bare Si(111), with adatoms and rest atoms (2×2), surface Si atom (bonded to 4 Si; 1.3 Å below the surface's top heavy atom; one of 9 alike) | HSE06 ΔSCF on r²SCAN+rVV10 geometries (remark: the real surface's full reconstruction is left out) | silicon 2p3/2 ionisation energy referred to the vacuum level and calibrated against one measured line: 104.23 eV | Si 2p3/2 binding energy shift relative to the substrate peak: 0.12 eV
bare NiSi(010), in the setting Pnma, whose b is the shortest axis, surface Si atom (bonded to 4 Ni and Si, and to F of the adsorbate; 0.1 Å above the adsorbate-free surface's top heavy atom) beside reacted SiF4 (split into F3Si (on Si) and F (on Si)), coverage 0.89 per nm² | RPBE ΔSCF on r²SCAN+rVV10 geometries (remark: its lab check passed, but had no case like this; the thin slab distorts; the surface is metastable, as it has a lower form; other products may be lower) | Si 2p3/2 core-level binding energy relative to E_F (calibrated against one experimental peak): 100.12 eV | Si 2p3/2 binding energy shift relative to the substrate peak: 0.44 eV
hydroxylated α-cristobalite SiO2(101) (single silanols, 4.9 OH/nm²), Si atom (in C3H7Cl2Si; bonded to C and 2 Cl, and to O of the surface) of the adsorbed product of the step O-H* + Si(nPr)Cl3 → O-Si(nPr)Cl2* + HCl, coverage 0.61 × 10¹⁴ cm⁻² | PBEsol ΔSCF on r²SCAN+rVV10 geometries (remark: its lab check passed, but had no case like this; the product may have lower forms) | Si 2p3/2 XPS peak position on a binding-energy scale zeroed at the adsorbate-free surface's vacuum level and calibrated with one measured line: 108.32 eV | Si 2p3/2 binding energy shift relative to the substrate peak: -0.08 eV
clean Si-Co-Si trilayer-terminated CoSi2(111), surface Si atom (bonded to 3 Co and 3 Si, and to C of the adsorbate; level with the adsorbate-free surface's top heavy atom) beside intact adsorbed CH2, coverage 0.91 × 10¹⁴ cm⁻² | PBEsol ΔSCF on r²SCAN+rVV10 geometries (remark: its lab check passed, but had no case like this) | Si 2p3/2 core-level binding energy relative to E_F (calibrated against one experimental peak): 99.07 eV | Si 2p3/2 binding energy shift relative to the substrate peak: -0.51 eV
amorphous Si3N4 with 4.3 NH2 and 4.3 NH per nm², surface Si atom (bonded to 3 N, and to N of the adsorbate; 1.3 Å below the adsorbate-free surface's top heavy atom) beside intact adsorbed Hf(NMe2)4, coverage 0.86 per nm² | HSE06 ΔSCF on r²SCAN+rVV10 geometries (remark: its lab check passed, but had no case like this; one small patch, and a learned potential made the glass; the surface is metastable, as it has a lower form; a bond of the surface opens) | Si 2p3/2 XPS peak position on a binding-energy scale zeroed at the adsorbate-free surface's vacuum level and calibrated with one measured line: 106.13 eV | Si 2p3/2 binding energy shift relative to the substrate peak: 0.86 eV